{"formula": "WAu", "sg": "Pm3̄m, cubic", "xc": "WC", "remark": "doubtful: it includes the strain energy of another functional's geometry", "enthalpy of mixing ΔH_mix with respect to pure Im3̄m tungsten and Im3̄m gold [meV/atom]": 746.8}